Calculated properties

## amorphous In-Ga-Zn oxide (In:Ga:Zn = 4:2:3), O atom (neighbours Zn at 1.87 Å (which has 4 O), In at 2.04 Å (5 O), In at 2.12 Å (5 O)), defect-free, quenched sample 6, 1 eV broadening, energy scale calibrated to ZnO's measured peak
r2SCAN with half a core hole results
remark: such values missed their lab check; a learned potential made the glass
O K-edge XANES onset energy at σ = 0.25 Mb: 531.21 eV
O K-edge XAS centroid (528–548 eV): 538.91 eV
O K-edge XANES peak energy (peak 1 of 3): 535.0 eV
O K-edge absorption peak energy (2nd of 3 peaks): 537.6 eV
E_peak (O K-edge absorption, peak 3 of 3): 545.0 eV

## titanium(III) nitride (space group Fm-3m), close-packed ledge of type B (triangular microfacet) on the (111) surface, Ti-terminated,, unreconstructed single-layer step, vicinal (331) surface, terrace width 6.0 Å, second most stable edge termination in PBEsol at mid-range chemical potentials, lowest-coordinated atom Ti (CN 2), deficit of 0.33 N atoms per period relative to bulk and terraces
RPBE on rescaled PBEsol geometries results
remark: such dipoles came out smaller than the few measured ones
electric dipole moment of one repeat length of step (positive for work function change ΔΦ < 0): 0.488 D